First-principles data

At the r²SCAN on HSE06 geometries level, C on B's site next to Mg on B's site in BN in F-43m (charge -1, spin 1/2, about C1 symmetry, nucleus: B with 4 N at 1.56 to 1.57 Å, 2.35 Å from the atom with the most spin) (remark: this charge is never the stable one; in a test radical the isotropic part was over 25% off the all-electron value) shows an isotropic ¹¹B hyperfine coupling a of 18.9 MHz and an axial ¹¹B hyperfine coupling b (A∥ = a + 2b) of 1.15 MHz.